Relaxed structures from a DFT study of a free-standing 0.44 nm diameter [100] nanowire of TaC (Fm-3m); 6 atoms per repeat

They can include metastable forms, forms that only their symmetry keeps from distorting, and reference structures, such as a clean host or a free molecule. Many lattices were held, and may come from another functional.

A wire (3 C and 3 Ta atoms), relaxed in PBEsol:
6
Lattice="4.4671 0 0 0 14.3 0 0 -7.15 12.3842" pbc="T F F"
C 0 3.94 4.558
Ta 2.234 4.081 4.834
C 2.234 2.599 6.192
Ta 0 2.808 6.192
Ta 2.234 4.081 7.55
C 0 3.94 7.826

A wire (3 C and 3 Ta atoms, net moment 0.1 μB), relaxed in r2SCAN:
6
Lattice="4.4671 0 0 0 14.3 0 0 -7.15 12.3842" pbc="T F F"
C 0 3.934 4.551
Ta 2.233 4.09 4.832
C 2.234 2.599 6.192
Ta 0 2.804 6.192
Ta 2.234 4.09 7.552
C 0 3.934 7.833
